When a (001) slab of triclinic CuSb$_{2}$F$_{12}$ (copper(II) hexafluoroantimonate) (space group P$\bar{1}$) is calculated with r2SCAN+rVV10, the surface energy is 0.15 J/m².
We ran r2SCAN+rVV10 on a (100) slab of monoclinic Pb$_{2}$TeO$_{5}$ (space group C2/c) and found that its surface energy is 0.51 J/m².
We ran DFT-r2SCAN on a (171) slab of orthorhombic Zr$_{2}$CuGe$_{4}$ (space group Cmcm) and found that its surface energy is 1.45 J/m².
We ran DFT-r2SCAN on a (120) slab of orthorhombic Cu$_{2}$CdSiTeS$_{3}$ (space group Pmn2$_{1}$) and found that its surface energy is 0.36 J/m².
We ran DFT-r2SCAN on a (111) slab of cubic NaTl$_{2}$InF$_{6}$ (space group Fm$\bar{3}$m) and found that its surface energy is 0.40 J/m².
When a (10$\bar{1}$1) slab of hexagonal Y$_{2}$FeRh$_{3}$ (space group P6$_{3}$/mmc) is calculated with DFT-r2SCAN, the surface energy is 1.69 J/m².
We ran DFT-r2SCAN on the (20-1) surface of Mn4As3 (space group C2/m) and found that its surface energy is 0.77 J/m².
We ran DFT-r2SCAN on a (11$\bar{2}$1) slab of hexagonal SrCu$_{6}$As$_{4}$ (space group P$\bar{6}$m2) and found that its surface energy is 0.48 J/m².
We ran DFT-r2SCAN on the (11-22) surface of delta-AuSn (space group P63/mmc) and found that its surface energy is 0.66 J/m².
When a (101) slab of tetragonal LiCu$_{2}$PS$_{4}$ (space group I$\bar{4}$2m) is calculated with DFT-r2SCAN, the surface energy is 0.39 J/m².
When a (411) slab of cubic La$_{12}$Ni$_{6}$Pb (space group Im$\bar{3}$) (spin-restricted) is calculated with DFT-r2SCAN, the surface energy is 0.91 J/m².
We ran r2SCAN+rVV10 on the (221) surface of Si2ON2 (space group Cmc21) (remark: may be polar) and found that its surface energy is 2.77 J/m².
When the (13-3) surface of beta-Ga2Se3 (space group Cc) is calculated with DFT-r2SCAN, the surface energy is 0.46 J/m².
When a (001) slab of orthorhombic perovskite lanthanum yttrium oxide is calculated with DFT-r2SCAN, the surface energy is 1.17 J/m².
We ran DFT-r2SCAN on a (130) slab of beta-tungsten monoboride (space group Cmcm) and found that its surface energy is 2.55 J/m².
We ran r2SCAN+rVV10 on the (33-1) surface of MgBe2Se3 (space group Cc) and found that its surface energy is 0.63 J/m².
We ran DFT-r2SCAN on a (001) slab of orthorhombic Pd$_{2}$Au$_{3}$ (space group Cmcm) and found that its surface energy is 1.09 J/m².
When a (211) slab of orthorhombic LuNiC$_{2}$ (space group Amm2) (spin-restricted) is calculated with DFT-r2SCAN, the surface energy is 1.86 J/m².
We ran DFT-r2SCAN on a (113) slab of orthorhombic Ca$_{2}$ZnGe$_{3}$ (space group Fddd) (remark: perhaps lowered by a distortion) and found that its surface energy is 0.71 J/m².
When a (100) slab of tetragonal Li$_{2}$CaSiS$_{4}$ (space group I$\bar{4}$2m) is calculated with DFT-r2SCAN, the surface energy is 0.42 J/m².
We ran r2SCAN+rVV10 on a (210) slab of orthorhombic SiSe (silicon monoselenide) (space group Pnma) and found that its surface energy is 0.15 J/m².
When the (110) surface of CsBeScSe3 (space group Cmcm) is calculated with DFT-r2SCAN, the surface energy is 0.32 J/m².
When a (112) slab of orthorhombic Ti$_{4}$Tc$_{3}$Pt (space group Pmmm) is calculated with DFT-r2SCAN, the surface energy is 2.65 J/m².
When a (112) slab of scheelite scandium vanadate is calculated with DFT-r2SCAN, the surface energy is 0.91 J/m².